Computed values

the aqueous oxidation of the Si-Ge bond of SiH(GeH3)(SiH3)-GeH3 (a cluster model of SiGe) by HO2⁻, 3 further explicit waters, etchant at 1 mol/L, multistep oxidation; PBE0-D3(BJ)/SMD//B3LYP-D4 (remark: this method missed its lab check); Gibbs energy of the reactant complex relative to the separated reactants (25 °C) 17.7 kJ/mol; Gibbs energy of the first transition state relative to the separated reactants (Si-O forms, 25 °C) 42.4 kJ/mol; Gibbs energy of the intermediate relative to the separated reactants (adduct, 25 °C) 23.0 kJ/mol; Gibbs energy of the second transition state relative to the separated reactants (Ge-O forms, Si-Ge breaks and O-O breaks, 25 °C) 47.4 kJ/mol; Gibbs energy of the product complex relative to the separated reactants (25 °C) -387.7 kJ/mol